Calculated properties

diamond cubic Si (Fd-3m, cubic), B_Si–In_Si center, charge -1, spin 1/2, about C3v symmetry, nucleus: Si with 1 B at 2.04 Å and 3 Si at 2.39 Å, 2.04 Å from the atom with the most spin, mean of 3 alike | PBEsol on HSE06 geometries (remark: the isotropic part lacks core polarization) | ²⁹Si isotropic hyperfine coupling constant: 8.94 MHz | A_dip(²⁹Si) (A∥ = A_iso + 2A_dip): -1.28 MHz